- rhombohedral ordered In0.25Al0.75N (R3m, rhombohedral), biaxially strained by +1.2% in the (0001) plane: DFT-PBEsol calculated smallest direct gap 1.319 eV
- rhombohedral BeSTeZn (R3m, rhombohedral), uniaxially strained by +0.8% along [0001]: PBEsol on HSE06 bands + SOC electron mobility at 300 K (mean over directions) 118.4 cm²/(V s), electron mobility at 300 K (along the stress) 155.6 cm²/(V s), electron mobility at 300 K (across the stress, on average) 99.82 cm²/(V s), hole mobility at 300 K (mean over directions) 187.4 cm²/(V s), hole mobility at 300 K (along the stress) 61.59 cm²/(V s), hole mobility at 300 K (across the stress, on average) 250.2 cm²/(V s)